With LDA, we obtain for ordered Ta1.5Nb1.5C2 [P3m1] a density of 11.26 g/cm³, a mean distance to the nearest neighbour of 2.147 Å, a lattice constant a of 3.099 Å, a lattice constant c of 15.42 Å and a mean distance from the Ta site to its first shell of neighbours of 2.173 Å.
Calculations on PtPdSi [I-4m2] with GGA-PBEsol yield a density of 11.97 g/cm³, a mean distance to the nearest neighbour of 2.458 Å, a lattice constant a of 4.043 Å, a lattice constant c of 5.594 Å and a mean distance from the Pd site to its 4 nearest neighbours of 2.458 Å.